Calculated properties

| compound | functional | remark | result |
|---|---|---|---|
| the reaction CCHCHCC* → CCHCHC* + C* on Ru(0001) | harmonic transition-state theory on rev-vdW-DF2 | this method missed its lab check on barriers | log10 of the forward rate constant in s⁻¹ (200 °C) 1.7; log10 of the forward rate constant in s⁻¹ (300 °C) 3.6; log10 of the forward rate constant in s⁻¹ (400 °C) 5.0; log10 of the backward rate constant in s⁻¹ (300 °C, per site at unit coverages) -1.8 |
| conversion of surface-bound Al(CH3)2 and MoOF4 into surface-bound Al(CH3)2F and MoOF3 on Mo(110) | harmonic transition-state theory on RPBE//rev-vdW-DF2 | only an estimate, as no saddle converged | log10 of the forward rate constant in s⁻¹ (200 °C, per site at unit coverages) 9.4; log10 of the forward rate constant in s⁻¹ (300 °C, per site at unit coverages) 10.0; log10 of the forward rate constant in s⁻¹ (400 °C, per site at unit coverages) 10.4 |